Computed values

compound, case, method, remark, ¹⁷O isotropic hfcc [MHz], ¹⁷O hyperfine coupling Axx (smallest-magnitude principal value) [MHz], intermediate-magnitude principal value of the ¹⁷O hyperfine tensor [MHz], ¹⁷O hyperfine principal value (largest in magnitude) [MHz]
amorphous InGaZnO_x (In/Ga/Zn molar ratio 3/2/1), "O atom (neighbours In at 2.09 Å (which has 4 O), In at 2.10 Å (5 O), In at 2.14 Å (6 O); 2.94 Å from the defect) at an O vacancy with one H 3.3 Å away (charge 0; as H on metal; the missing O was bonded to 1 Ga and 3 Zn; the metals nearest to the vacant site are Ga at 1.7 Å, In at 1.9 Å, Zn at 2.2 Å, Ga at 3.3 Å and In at 3.8 Å)", HSE06 on r2SCAN geometries, not checked against measurements; a learned potential made the glass; this form is never the stable one in HSE06, -67.6, -55.4, -55.8, -91.6
amorphous InGaZnO_x (In/Ga/Zn molar ratio 2/1/1), "O atom (neighbours Zn at 2.04 Å (which has 4 O), Zn at 2.10 Å (4 O), In at 2.15 Å (5 O), In at 2.16 Å (5 O); 3.14 Å from the defect) at an O vacancy with one H 2.0 Å away (charge 0; as H on metal; the missing O was bonded to 2 In and 2 Zn; the metals nearest to the vacant site are In at 2.1 Å, In at 2.2 Å, Zn at 2.2 Å, Zn at 2.4 Å and Zn at 3.4 Å)", r²SCAN, not checked against measurements; a learned potential made the glass; it may ionize in a larger cell; this form is never the stable one in HSE06, -60.0, -52.3, -52.4, -75.4
amorphous In-Ga-Zn oxide (In:Ga:Zn = 2:1:2), "O atom (neighbours Ga at 1.96 Å (which has 3 O), Ga at 2.06 Å (5 O), In at 2.16 Å (5 O), Zn at 2.16 Å (5 O); 4.1 Å from the defect) at an O vacancy holding one H (charge 0; as H on metal; the missing O was bonded to 2 Ga and 1 Zn; nearest metals Ga at 1.7 Å, Zn at 1.9 Å, Ga at 2.3 Å, Zn at 3.0 Å and In at 3.4 Å)", HSE06 on r2SCAN geometries, not checked against measurements; a learned potential made the glass; it may ionize in a larger cell; this form is never the stable one in HSE06, -77.8, -67.5, -68.5, -97.2
amorphous Ga-Zn-O with Ga:Zn = 2:1, "O atom (neighbours Ga at 1.80 Å (which has 4 O), Ga at 1.94 Å (5 O), Ga at 1.97 Å (3 O); 2.9 Å from the defect) at an O vacancy with one H 3.0 Å away (charge 0; as H on metal; the missing O was bonded to 2 Ga and 2 Zn; the metals nearest to the vacant site are Ga at 1.9 Å, Zn at 2.1 Å, Ga at 2.1 Å, Zn at 3.2 Å and Ga at 3.2 Å)", HSE06 on r2SCAN geometries, not checked against measurements; a learned potential made the glass; this form is never the stable one in HSE06, -32.7, -22.9, -23.1, -52.2
amorphous Ga-Zn-O with Ga:Zn = 1:1, "O atom (neighbours Ga at 1.89 Å (which has 3 O), Ga at 1.90 Å (4 O), Zn at 1.95 Å (4 O); 3.06 Å from the defect) at an O vacancy with one H 3.2 Å away (charge 0; as H on metal; the missing O was bonded to 2 Ga and 1 Zn; the metals nearest to the vacant site are Ga at 1.6 Å, Zn at 1.7 Å, Zn at 2.6 Å, Ga at 3.1 Å and Ga at 3.2 Å)", HSE06 on r2SCAN geometries, not checked against measurements; a learned potential made the glass; this form is never the stable one in HSE06, -38.2, -28.1, -28.2, -58.1
amorphous InGaZnO_x (In/Ga/Zn molar ratio 5/1/6), "O atom (neighbours Zn at 1.99 Å (which has 4 O), Zn at 2.02 Å (4 O), In at 2.11 Å (3 O), In at 2.19 Å (6 O); 3.36 Å from the defect) at an O vacancy holding one H (charge 0; as H on metal; the missing O was bonded to 2 In and 2 Zn; nearest metals In at 1.7 Å, In at 2.1 Å, Zn at 2.5 Å, Zn at 2.7 Å and Zn at 2.9 Å)", HSE06 on r2SCAN geometries, not checked against measurements; a learned potential made the glass; it may ionize in a larger cell; this form is never the stable one in HSE06, -43.1, -31.4, -31.6, -66.2